Simulation summary

Q: What does r2SCAN+rVV10//rev-vdW-DF2 give for the reaction Ni(iPr-dad)2* → Ni(iPr-dad)* + iPr-dad* on Ni/Si-terminated NiSi(111) precovered with 2.6 Si per nm² (1.54 nm² cell, iPr-dad: 1,4-diisopropyl-1,4-diazabutadiene) (remark: the same calculation in rev-vdW-DF2 missed its lab check on clean surfaces' barriers; the saddle has no imaginary mode on a rigid slab; the surface itself rearranges; DFT didn't follow the whole path)?
A: The forward activation barrier from the adsorbed reactant is 0.45 eV and the transition-state energy relative to the gas-phase reactant is -1.35 eV.

Q: What does r2SCAN on HSE06 geometries give for a complex of magnesium substituting for aluminum and germanium substituting for aluminum in alpha-Al₂O₃ (charge +1, spin 1/2, about C1 symmetry, nucleus: Al with 6 O at 1.79 to 2.22 Å, 2.22 Å from the atom with the most spin) (remark: HSE06, which gave the structure, may spread the hole too far)?
A: The ²⁷Al quadrupolar coupling constant is 4.51 MHz and the ∫(ρ↑ − ρ↓) dV over the atom's Voronoi cell is -0.001 electrons.

Q: What does rev-vdW-DF2//r2SCAN+rVV10 give for the reaction Pt(MeCp)Me3 → Pt(MeCp)Me2* + Me* (dissociative adsorption) on adsorbate-free Rh(111) (cell cross-section 0.99 nm² parallel to the surface) (remark: not checked against measurements; its electronic state is in doubt; r2SCAN+rVV10's magnetism here may be an artefact)?
A: The pre-reaction adsorption energy, negative when bound is -0.89 eV and the reaction energy with the separated reactants as the zero of energy, to the product is -0.49 eV.

Task: estimate the PBEsol result for the band of the symmetric C-H stretch of CH3 bonded to C (mixed with the antisymmetric C-H stretch of CH2 bonded to C and N; the higher in wavenumber of 2 such; one mode per cell) at the reacting site before the step (O)2Hf(NEtMe)2* + H2O → (O)2Hf(NEtMe)(OH)* + HNEtMe (earlier: Hf(NEtMe)4 binds at O-H and loses NEtMe as HNEtMe, then the grafted group loses NEtMe as HNEtMe to another O-H) on amorphous SiO₂ surface with 4.1 OH groups per nm² (cell covering 1.5 square nanometres) (remark: one small patch, and a learned potential made the glass).
Answer: mean length of the bonds involved in the stretch 1.103 angstrom

Q: What does r2SCAN ΔSCF give for copper substituting for titanium in rutile TiO₂ (#136) (charge -3, atom: O with 2 Ti at 1.87 Å and 1 Cu at 2.01 Å, 2.0 Å from the defect) (remark: such values missed their lab check)?
A: The O 1s core-level shift relative to the perfect crystal is 0.12 eV, the initial-state term of ΔEB(O 1s) (defective minus perfect crystal) is 0.15 eV and the screening contribution to the O 1s binding-energy shift with respect to the pristine crystal is -0.03 eV.

Q: What does r2SCAN+rVV10 give for a polar Pca2_1 Hf₀.₅Zr₀.₅O₂(001) slab between the (110) faces of two molybdenum electrodes shorted together (8 cation planes thick, ordered alloy, bcc Mo strained to fit the film, single domain, polarization counted from cubic fluorite, with Sn in place of all the outermost cations at its top interface, polarized toward the top interface) (remark: not checked against measurements; an interface reacted)?
A: The normalized out-of-plane polarization P/P_bulk in the middle of the film is 102 %.

Q: What does DD-r2SCAN give for interstitial nitrogen in cubic GaAs (spin-polarized, total moment 0 μB at charge state +1 and 1 μB at charge state 0, not the lowest-energy structure but a metastable one at charge state +1) (remark: one charge would lose its carrier to a band)?
A: The (0/+) level relative to the valence band maximum is -0.01 eV and the donor ionization energy (0/+) is 1.36 eV.

Task: estimate the HSE06-D3(BJ)//r2SCAN+rVV10 result for the reaction N-H* + AlBr3 → N-AlBr2* + HBr (first ligand exchange) on β-Si₃N₄(0001) with respective NH₂ and NH surface densities of 6.0 and 6.0 nm⁻² (calculated in a cell of 1.50 square nanometers) (remark: r2SCAN+rVV10 missed its lab check on barriers; a higher saddle may lie on the way; the saddle may be that of another motion).
Answer: barrier height ΔE‡ referenced to the adsorbed reactant state 1.47 eV, transition state energy ETS referenced to the non-interacting reactants -1.12 eV, reverse barrier, transition-state energy minus that of an intermediate 0.40 eV and overall kinetic barrier (largest E_later − E_earlier over all pairs of states, counting desorption) 1.85 eV

Task: estimate the HSE06 on r2SCAN geometries result for an O atom (bonded to 1 In and 2 Ga; 3.55 Å from the defect) at interstitial H (charge -1; as a hydroxyl; nearest metals Zn at 2.4 Å, Zn at 2.5 Å, Zn at 2.5 Å, Ga at 2.5 Å and Zn at 2.9 Å) in non-crystalline In–Ga–Zn oxide with [In]:[Ga]:[Zn] = 1:1:2 (remark: such values missed their lab check; a learned potential made the glass; it may ionize in a larger cell; metals trap two of the electrons, and in HSE06 such forms are almost never as stable as charge +1).
Answer: NQCC C_Q for ¹⁷O 5.54 MHz

Task: estimate the ωB97M-V/SMD//B3LYP-D4 result for aqueous Si-Ge scission with HF as the etching species (SiF₃-Ge(GeH₃)₃ cluster for SiGe) (associative attack at 1 molar etchant, with 3 more water molecules included explicitly) (remark: this method missed its lab check; B3LYP-D4 and ωB97M-V disagree, so the saddle may be misplaced; a lower path may exist; ωB97M-V's barriers for Ge and SiGe are far above those from measured etch rates).
Answer: Gibbs free energy of activation ΔG‡ at 25 °C for the greatest climb from the reactants or any previously reached minimum 72.9 kJ mol⁻¹, log10 of the reaction rate per bond in 1/s from the Eyring equation at 25 °C with 1 M etchant 0.0 and log10 of the bimolecular Eyring rate constant per bond (L mol⁻¹ s⁻¹, 25 °C, dilute limit) 0.0

Task: estimate the r2SCAN result for F trapped at a vacancy of Ti in Ti2AlC (P63/mmc) (F next to 3 Ti, one Al atom moved from its own site to a site of Ti).
Answer: closest F-Ti contact 2.10 angstrom and distance from F to the nearest ideal Al lattice site (vacant) 1.07 angstrom

Q: What does ωB97X-D3(BJ) give for the product complex of the gas-phase reaction Mo(MeCp)(CO)2(NO) + SiH(OSiH3)3 → MoH(CO)2(NO) + Si(OSiH3)3(cyclo[C(CH3)CHCHCHCH]) (singlet; second reactant: a molecular model of a hydride; surface modeled: silica)?
A: The ΔS(298 K, 1 bar) relative to separated reactants is -209.1 J/(mol K) and the Hirshfeld charge of the first reactant fragment is 0.12 e.